First-principles data

| Crystal | Theory | Remark | Log10 of an upper bound on the rate constant in s⁻¹ (300 °C, in 100 Pa of N2) |
|---|---|---|---|
| gas-phase reaction Al(CH3CH(CH2)CH3)2(EtCp) → Al(CH3CH(CH2)CH3)(EtCp) + CH3CH(CH2)CH3 | a collision-limit estimate on r2SCAN-D4//PBE0-D3(BJ) with Lindemann falloff | not checked against measurements | -4.8 |
| gas-phase reaction Al(CH3CH(CH2)CH3)2(N(CH3)2) → Al(CH3CH(CH2)CH3)(N(CH3)2) + CH3CH(CH2)CH3 | a collision-limit estimate on ωB97M-V//PBE0-D3(BJ) with Lindemann falloff | not checked against measurements | -10.9 |